* Cu2IrCoHf2Sc2 (#115), (100)-plane biaxial strain: +4.5%: r2SCAN lattice constant c 6.703 Å, density 9.987 g/cm³, mean distance to the nearest neighbour 2.720 Å, shortest distance from Hf to its first shell of neighbours 2.684 Å, longest distance from Hf to its first shell of neighbours 3.477 Å, strain normal to the (100) plane -4.284 %
* Rh-Co-Pt compound RhCo6Pt (#123), (100)-plane biaxial strain: -4.5%: PBEsol lattice constant c 6.860 Å, density 12.12 g/cm³, mean distance to the nearest neighbour 2.421 Å, shortest distance from Rh to its first shell of neighbours 2.409 Å, longest distance from Rh to its first shell of neighbours 2.557 Å, strain normal to the (100) plane 5.137 %
* CaPS3 (#148), [1-100] axis strained uniaxially by +3%: HSE06+D3 lattice constant c 19.80 Å, density 2.249 g/cm³, mean distance to the nearest neighbour 2.186 Å, shortest distance from Ca to its first shell of neighbours 2.837 Å, longest distance from Ca to its first shell of neighbours 2.940 Å, mean transverse strain -0.655 %
* COSe (#160), (10-10)-plane biaxial strain: +4.5%: HSE06+D3 lattice constant c 6.307 Å, density 2.160 g/cm³, mean distance to the nearest neighbour 1.340 Å, shortest distance from C to its first shell of neighbours 1.158 Å, longest distance from C to its first shell of neighbours 1.158 Å, strain normal to the (10-10) plane -2.171 %
* NbRbCs2OF5 (#107), (100)-plane biaxial strain: -1%: r2SCAN lattice constant c 9.257 Å, density 4.476 g/cm³, mean distance to the nearest neighbour 2.304 Å, shortest distance from O to its first shell of neighbours 1.779 Å, longest distance from O to its first shell of neighbours 1.779 Å, strain normal to the (100) plane 0.990 %
* HfS2 (hafnium disulfide) (#187): r²SCAN+D3(BJ) (remark: doubtful: two programs disagree under rev-vdW-DF2) lattice constant c 19.13 Å
* ordered CdSe0.5Te0.5 (#129), [100] axis strained uniaxially by +3%: r2SCAN lattice constant c 11.72 Å, density 6.886 g/cm³, mean distance to the nearest neighbour 2.823 Å, shortest distance from Cd to its first shell of neighbours 2.747 Å, longest distance from Cd to its first shell of neighbours 3.179 Å, mean transverse strain -0.971 %
* NaScS2O8 (#12): r2SCAN (remark: doubtful: two programs disagree under PBEsol) lattice constant c 7.098 Å
* chalcopyrite cadmium germanium arsenide, (100)-plane biaxial strain: -3.6%: r2SCAN lattice constant c 10.90 Å, density 5.701 g/cm³, mean distance to the nearest neighbour 2.468 Å, shortest distance from Cd to its first shell of neighbours 2.625 Å, longest distance from Cd to its first shell of neighbours 2.630 Å, strain normal to the (100) plane 3.699 % [measured: unstrained CdGeAs2 (I-42d): density = 5.6 g/cm³ (crystalline state); unstrained CdGeAs2 (chalcopyrite, I-42d): a = 5.943, c = 11.217 Å (298 K)]
* Sr-Mg-Hg compound SrMg2Hg2 (#139), (100)-plane biaxial strain: +1.6%: r2SCAN lattice constant c 13.01 Å, density 6.767 g/cm³, mean distance to the nearest neighbour 2.996 Å, shortest distance from Sr to its first shell of neighbours 3.505 Å, longest distance from Sr to its first shell of neighbours 4.026 Å
* SrLaCu2Ge12 (strontium lanthanum copper germanide) (#139), (100)-plane biaxial strain: -0.5%: r2SCAN lattice constant c 13.25 Å, density 6.203 g/cm³, mean distance to the nearest neighbour 2.591 Å, shortest distance from Cu to its first shell of neighbours 2.620 Å, longest distance from Cu to its first shell of neighbours 2.914 Å, strain normal to the (100) plane 0.713 %
* RbHfBr3 (rubidium hafnium bromide) (#194): PBEsol (remark: doubtful: the cells may be in different spin or electronic states, so their differences needn't come from the stated change) lattice constant c 5.643 Å
* RuBaPF (#129), [100] axis strained uniaxially by -1%: r2SCAN lattice constant c 9.394 Å, density 6.160 g/cm³, mean distance to the nearest neighbour 2.464 Å, shortest distance from F to its first shell of neighbours 2.605 Å, longest distance from F to its first shell of neighbours 2.877 Å, mean transverse strain 0.336 %
* Ba6MoWO12 (barium molybdenum tungsten oxide) (#148), (10-10)-plane biaxial strain: +2%: HSE06 lattice constant c 12.28 Å, density 5.762 g/cm³, mean distance to the nearest neighbour 2.146 Å, shortest distance from Ba to its first shell of neighbours 2.618 Å, longest distance from Ba to its first shell of neighbours 2.856 Å, strain normal to the (10-10) plane -1.976 %
* Ga7InTe2Se6 (#156), (0001)-plane biaxial strain: +2.4%: HSE06+D3 (remark: doubtful: the cell may not be fully relaxed) lattice constant c 32.80 Å, density 4.967 g/cm³, mean distance to the nearest neighbour 2.523 Å, shortest distance from Ga to its first shell of neighbours 2.447 Å, longest distance from Ga to its first shell of neighbours 2.630 Å, strain normal to the (0001) plane -2.203 %
* Y-Hg-In compound Y2Hg2In (#127), (100)-plane biaxial strain: -3%: r2SCAN lattice constant c 3.936 Å, density 9.277 g/cm³, mean distance to the nearest neighbour 2.956 Å, shortest distance from In to its first shell of neighbours 3.012 Å, longest distance from In to its first shell of neighbours 3.234 Å, strain normal to the (100) plane 3.785 %
* SrIr2Si2 (strontium iridium silicide) (#139), [100] axis strained uniaxially by -3%: r2SCAN lattice constant c 10.58 Å, density 9.907 g/cm³, mean distance to the nearest neighbour 2.536 Å, shortest distance from Ir to its first shell of neighbours 2.364 Å, longest distance from Ir to its first shell of neighbours 2.414 Å, mean transverse strain 0.984 %
* Lu3PdNi2 (P4/mmm), +1% biaxial strain in the (100) plane: r2SCAN lattice constant c 10.16 Å, density 11.18 g/cm³, mean distance to the nearest neighbour 2.870 Å, shortest distance from Lu to its first shell of neighbours 2.852 Å, longest distance from Lu to its first shell of neighbours 3.581 Å, strain normal to the (100) plane -0.889 %
* Li2TeS4 (#121): r²SCAN+rVV10 (remark: doubtful: two programs disagree under rev-vdW-DF2) lattice constant c 8.368 Å
* ordered Hg0.2Mg0.8S (#82), [110] axis strained uniaxially by +4.5%: HSE06 lattice constant c 5.548 Å, density 3.241 g/cm³, mean distance to the nearest neighbour 2.464 Å, shortest distance from Hg to its first shell of neighbours 2.574 Å, longest distance from Hg to its first shell of neighbours 2.580 Å, mean transverse strain -1.672 %
* Ti-Pt-Al compound TiPt2Al4 (#166), (11-20)-plane biaxial strain: -0.75%: r2SCAN lattice constant c 20.73 Å, density 8.287 g/cm³, mean distance to the nearest neighbour 2.540 Å, shortest distance from Ti to its first shell of neighbours 2.704 Å, longest distance from Ti to its first shell of neighbours 2.991 Å, strain normal to the (11-20) plane 0.777 %
* InAl3S4F4 (#156): HSE06+D3 (remark: doubtful: two programs disagree under rVV10) lattice constant c 5.050 Å
* KLiIrCl6 (potassium lithium iridium chloride) (#149): PBEsol (remark: doubtful) lattice constant c 6.858 Å
* SnSb2Te4 (#166), [1-100] axis strained uniaxially by +0.75%: r²SCAN+rVV10 lattice constant c 41.94 Å, density 6.319 g/cm³, mean distance to the nearest neighbour 3.063 Å, shortest distance from Sb to its first shell of neighbours 3.008 Å, longest distance from Sb to its first shell of neighbours 3.193 Å, mean transverse strain -0.243 % [measured: unstrained SnSb2Te4 (trigonal, R-3m): a = 4.298, c = 41.57 Å, density = 6.493 g/cm³ (calculated from lattice parameters)]